DFT results

Li3AlGa2O6 [P-31m, No. 162] by PBEsol → volumetric mass density 4.458 g/cm3, nearest-neighbor distance averaged over all atoms 2.001 Å, length of lattice vector a 4.938 Å, unit-cell parameter c 4.995 Å, mean Li-site bond distance (CN = 2) 2.167 Å
ScAl2 [P6/mmm, No. 191] by PBEsol → volumetric mass density 3.048 g/cm3, nearest-neighbor distance averaged over all atoms 2.714 Å, length of lattice vector a 4.443 Å, unit-cell parameter c 3.152 Å, mean Al-site bond distance (CN = 3) 2.565 Å [lab value: ScAl2 (Fd-3m): density 3.017 g/cm³ (X-ray density)]
Ca2CuNi2 [Immm, No. 71] by r2SCAN → volumetric mass density 4.759 g/cm3, nearest-neighbor distance averaged over all atoms 2.639 Å, length of lattice vector a 4.189 Å, b-axis lattice constant 5.017 Å, unit-cell parameter c 8.670 Å, mean Cu-site bond distance (CN = 4) 2.443 Å
CsLiZnF6 [P312] by r2SCAN → volumetric mass density 3.580 g/cm3, nearest-neighbor distance averaged over all atoms 2.012 Å, length of lattice vector a 5.173 Å, mean Zn-site bond distance (CN = 6) 1.888 Å